β-silicon nitride, point defect B$_{N}$, neutral defect at the 2c nitrogen position on the 3-fold axis, boron off-site after relaxation, 1e20 defects per cm³, direction-averaged by PBEsol (partly with r2SCAN force constants) + T-matrix and Boltzmann transport (remark: the same calculation in r2SCAN missed its lab check; this method makes the pure crystal's conductivity far too high) -> LTC at 300 K with the defect modelled solely by its mass difference ΔM 161 W/mK, κ$_L$ (300 K, defect IFC perturbation only) 107 W/mK